Computed values

F⁻-mediated splitting of GeH2F-SiH3 (SiGe model cluster) at its Ge–Si bond under aqueous conditions, 3 extra explicit H2O, [etchant] = 1 M, direct route, no adduct
functional: r²SCAN-D4/SMD//B3LYP-D4
remark: this method missed its lab check; the change with temperature is unreliable; ωB97M-V's barriers for Ge and SiGe are far above those from measured etch rates
log10 of the Eyring rate constant per bond (s⁻¹) at 80 °C and 1 M etchant: -9.7

anatase TiO2 (space group I41/amd), Bi on Ti's site, charge -1
functional: DFT-r2SCAN
remark: such values missed their lab check, which had only other elements
Ti 2p binding-energy shift from the defect-free crystal in the initial-state approximation (average of 4 atoms 3.2 Å from the defect center): -0.31 eV
Ti 2p binding-energy shift from the defect-free crystal in the initial-state approximation (average of 4 atoms 3.9 Å from the defect center): -0.27 eV

gas-phase ligand exchange NbCp(CO)4 + AlCl3 → NbCl(CO)4 + AlCpCl2
functional: r²SCAN-D4//ωB97X-D3(BJ)
remark: not checked against measurements
298 K reaction enthalpy: 142.1 kJ/mol

wurtzite CdS (P6₃mc) in which 1.39% of the S sites hold Br, a dopant density of 2.8×10²⁰ cm⁻³, periodically repeated neutral impurity, at the pure host's r2SCAN+rVV10 lattice constants, SOC not included
functional: TASK on r²SCAN geometries
remark: not checked against measurements
EF relative to the CB edge (undoped host, equal number of excess electrons, jellium countercharge): 0.574 eV

amorphous Ga2O3, Ga atom (with a share of the trapped electrons; neighbours O at 1.91, 1.93 and 1.95 Å; nearest metal Ga at 2.45 Å; 1.14 Å from the defect) at an O vacancy with one H 2.5 Å away (charge -1; as H on metal; the missing O was bonded to 3 Ga; the metals nearest to the vacant site are Ga at 1.1 Å, Ga at 1.6 Å, Ga at 2.5 Å, Ga at 3.1 Å and Ga at 3.4 Å)
functional: r²SCAN ΔSCF
remark: not checked against measurements; a learned potential made the glass; metals trap two of the electrons; without the cell's charged background, about 0.2 eV higher per unit of positive charge
Ga 2p core-level binding energy shift relative to the Ga average in the defect-free film: -0.08 eV

orthorhombic (Pca2_1) ZrO2(001) ferroelectric capacitor with W-terminated WN(0001) electrodes at zero bias, single-domain film of 8 cation layers, sharp interfaces, WN (NiAs structure) strained to the film lattice, P relative to cubic fluorite
functional: spin-polarized r²SCAN+rVV10 on geometries relaxed without spin
remark: the same calculation in r2SCAN+rVV10 missed its lab check; the electrode is strained by up to 6.8%; includes any change in the interface's bonding
n-type Schottky barrier for P away from the electrode relative to P toward it: -0.17 eV

one additional O atom incorporated in an amorphous Ni55W45 matrix, in one cell, at the highest saddle of the easiest endless path, with nearby atoms Ni 1.85, W 2.01, W 2.10, W 2.25 Å away
functional: DFT-r2SCAN
remark: a learned potential made the glass
ν_imag of O, frozen host, lowest of three modes: 313 cm^-1
second-highest of the three vibrational frequencies of O in the frozen host: 371 cm^-1
O vib. freq. (highest of 3, fixed host): 604 cm^-1

cubic diamond (C), Ag_C, charge -2, spin 1/2, about Cs symmetry, nucleus: C with 3 C at 1.47 to 1.49 Å and 1 Ag at 1.90 Å, 3.05 Å from the atom with the most spin, mean of 2 alike
functional: PBEsol on HSE06 geometries
isotropic ¹³C hyperfine coupling constant: 4.15 MHz
dipolar part of the ¹³C hyperfine interaction, (A∥ − A_iso)/2: 10.5 MHz
spin-up minus spin-down electron count in the atom's Voronoi cell: 0.083 electrons

SiO2(101) (α-cristobalite, 4.9 single silanols/nm²), band of the bend of CH bonded to two C and Hf (mixed with the C-C stretch of CH bonded to two C and Hf; the 2nd highest in wavenumber of 4 such; 6 modes per cell) at the reacting site after the step O-H* + Hf(MeCp)2Me(OMe) → O-Hf(MeCp)2Me* + MeOH, cell area 1.6 nm²
functional: DFT-PBEsol
remark: such values missed their lab check in r2SCAN+rVV10; the product may have lower forms
intensity-weighted band center in the harmonic approximation: 1038 cm^-1

(CH3)2NNH2* → N(CH3)2* + NH2* on the Rh(111) surface with 1.9 (Cp) nm⁻² preadsorbed, surface cell area 1.57 nm²
functional: r²SCAN+rVV10//rev-vdW-DF2
remark: the same calculation in rev-vdW-DF2 missed its lab check on clean surfaces' barriers; any barrier to entering the layer is left out; the slab's lower magnetic state isn't used
saddle-point energy with respect to the gaseous reactant: -1.12 eV

amorphous In-Ga-Zn oxide (In:Ga:Zn = 1:1:4), Ga atom (neighbours O at 1.89, 1.90, 1.94, 1.98 and 2.08 Å; nearest metal Zn at 3.20 Å; 2.57 Å from the defect) at interstitial H (charge +1; as a hydroxyl; nearest metals Zn at 2.3 Å, Ga at 2.4 Å, Zn at 2.5 Å, Ga at 2.6 Å and Zn at 3.1 Å)
functional: LAK ΔSCF on r²SCAN geometries
remark: not checked against measurements; a learned potential made the glass; includes a lasting rearrangement of the glass; without the cell's charged background, about 0.2 eV higher per unit of positive charge
Ga 2p core-level binding energy shift relative to the Ga average in the defect-free film: 0.56 eV

short-circuited CoAl/PbZr0.5Ti0.5O3/CoAl (001) heterostructure with Co-terminated CoAl and with PbZr0.5Ti0.5O3 in the tetragonal P4mm phase, 17 cation planes thick, ending in (Zr,Ti)O2, ordered alloy, CsCl-type CoAl strained to fit the film, abrupt single-domain model
functional: r²SCAN+rVV10
remark: not checked against measurements; sensitive to spin; a band edge is near the Fermi level in r2SCAN+rVV10, so carriers may spill into the film
electric displacement D at the film center: 73.6 μC/cm2